We ran PET-MAD-S 1.6 (machine-learned potential) on La3CuZn2CdSi2 (Amm2, no. 38) and found that its formation energy is -0.52 eV per atom. We ran rSCAN on NaCu4S4 (P-3m1) and found that its density of states within about 0.2 eV of the Fermi level is 0.252 states/eV per atom. We ran DFT-PBEsol on CuV2Se4 (C2/m, no. 12) and found that its density of states within about 0.2 eV of the Fermi level is 0.714 states/eV per atom. We ran DFT-PBEsol on Ga5P2AsSb2 (I-4m2) and found that its formation energy is -0.22 eV per atom.